Formula  Case  Theory  Remark  BE(F 1s) relative to E<sub>vac</sub> of the surface prior to adsorption (single-line experimental calibration) [eV]
(0001) face of beta-Si<sub>3</sub>N<sub>4</sub> with surface densities of 6.0 nm⁻² F and 6.0 nm⁻² NH  surface F atom (bonded to Si, and to Al of the adsorbate; level with the adsorbate-free surface's top heavy atom) beside intact adsorbed AlCl3, surface concentration Γ = 0.67 nm⁻²  HSE06 ΔSCF on r²SCAN+rVV10 geometries  its lab check passed, but had no case like this  693.41